Computed values

1. O5Sb2Si (space group Cmc21, No. 36): r2SCAN, averaged at 300 K mean hole effective mass m_h* 3.64 m₀
2. copper cadmium tungsten sulfide (Cu4Cd3WS8) (space group I-4m2, No. 119): r2SCAN meta-GGA net magnetization 0.00 Bohr magnetons per atom